Simulation summary

Task: estimate the optB88-vdW//rev-vdW-DF2 result for HF* → F* + H* on F-precovered Ru(0001) (11.8 F atoms/nm²) (lateral cell area: 1.02 nm²) (remark: the same calculation in rev-vdW-DF2 missed its lab check on clean surfaces' barriers; an adsorbed state may be short-lived).
Answer: E_TS − E_IS, with the adsorbed reactant as initial state 1.75 eV

Q: What does RPBE//rev-vdW-DF2 give for the reaction TiCpCl3* → TiCpCl2* + Cl* on Al-terminated Al3Ti(110) precovered with 5.0 C2H5 per nm² (lateral cell area: 1.4 nm²) (remark: the program warned about an electronic state; the layer rearranges into a higher form than its reference, and a lower one may exist; the reactant is unbound in this method, so this means little)?
A: The E_TS − E_IS, with the adsorbed reactant as initial state is 1.31 eV.

Q: What does optB88-vdW//rev-vdW-DF2 give for the dissociation of cyclo[C(CH₂CO)CHCHCHCH]* into cyclo[C(CH₂)CHCHCHCH]* and CO* on Ir(100) (remark: the same calculation in rev-vdW-DF2 missed its lab check)?
A: The E_TS − E_IS, with the adsorbed reactant as initial state is 0.76 eV.

Task: estimate the rev-vdW-DF2 result for COH* → CO* + H* on Al/Cu-terminated η2-CuAl(001) (axes b < c < a) (remark: this method missed its lab check).
Answer: E_TS − E_IS, with the adsorbed reactant as initial state 0.73 eV

Q: What does r2SCAN+rVV10//rev-vdW-DF2 give for loss of one H atom from adsorbed C₂H₅ to the surface, forming C₂H₄* and H*, on Al-terminated NiAl(100) (remark: the same calculation in rev-vdW-DF2 missed its lab check)?
A: The E_TS − E_IS, with the adsorbed reactant as initial state is 1.05 eV.

Task: estimate the rev-vdW-DF2 result for Al(CH₃)Cl(ads) → AlCl(ads) + CH₃(ads) on Rh(100) (remark: this method missed its lab check; the saddle is mainly another motion than the bond's breaking).
Answer: E_TS − E_IS, with the adsorbed reactant as initial state 0.23 eV

Q: What does optB88-vdW//rev-vdW-DF2 give for (CH₃)₂NNH₂(ads) → N(CH₃)₂(ads) + NH₂(ads) on Mo(110) at an acac precoverage of 2.3 nm⁻² (1.75 nm² cell, acac: acetylacetonate) (remark: the same calculation in rev-vdW-DF2 missed its lab check on clean surfaces' barriers; the layer has a lower arrangement that the search missed)?
A: The E_TS − E_IS, with the adsorbed reactant as initial state is 0.42 eV.

Task: estimate the r2SCAN+rVV10//rev-vdW-DF2 result for the reaction Al(C2H5)(EtCp)* → Al(C2H5)* + (EtCp)* on Al/Ru-terminated RuAl(110) (remark: the same calculation in rev-vdW-DF2 missed its lab check; an adsorbate's ring lies on the surface, and has nearly left its metal; the slab's lower magnetic state isn't used).
Answer: E_TS − E_IS, with the adsorbed reactant as initial state 0.33 eV

Task: estimate the rev-vdW-DF2 result for CHOH* → CH* + OH* on Hf/N-terminated HfN(100) (remark: this method missed its lab check).
Answer: E_TS − E_IS, with the adsorbed reactant as initial state 0.31 eV

Task: estimate the r2SCAN+rVV10//rev-vdW-DF2 result for I transfer from adsorbed MoO₂I to the Mo/Si-terminated tetragonal MoSi₂(110) surface to give MoO₂* and I* (remark: the same calculation in rev-vdW-DF2 missed its lab check; the saddle has no imaginary mode on a rigid slab).
Answer: E_TS − E_IS, with the adsorbed reactant as initial state 0.43 eV

Task: estimate the rev-vdW-DF2 result for the reaction Cu(P(CH3)3)(Cp)* → Cu(Cp)* + P(CH3)3* on Al-terminated θ-CuAl2(001) precovered with 21.9 Cu per nm² (1.83 nm² cell) (remark: this method missed its lab check on clean surfaces' barriers; an adsorbate's ring lies on the surface, and has nearly left its metal; it may split as it lands; the layer has a lower arrangement that the search missed; the layer is metastable).
Answer: E_TS − E_IS, with the adsorbed reactant as initial state 0.18 eV

Q: What does rev-vdW-DF2 give for the Al(acac)(CH₃)* → Al(CH₃)* + acac* step on the aluminum-terminated Ni₂Al₃(101̄1) surface (acac: acetylacetonate) (remark: this method missed its lab check; the barrier may be too low, as DFT didn't follow the whole path; DFT didn't follow the whole path)?
A: The E_TS − E_IS, with the adsorbed reactant as initial state is 1.01 eV.